When the Au interstitial (Au_i) in α-quartz silica (space group P3221, no. 154) (charge 0, spin 1/2, about C1 symmetry, nucleus: O with 2 Si at 1.61 to 1.71 Å, 2.51 Å from the atom with the most spin) is calculated with r²SCAN on HSE06 geometries (remark: this charge is never the stable one; in a test radical the isotropic part was over 25% off the all-electron value), the ¹⁷O Fermi contact term is -86.7 MHz and the uniaxial hyperfine constant b of the oxygen-17 nucleus (A∥ = a + 2b) is -25.0 MHz.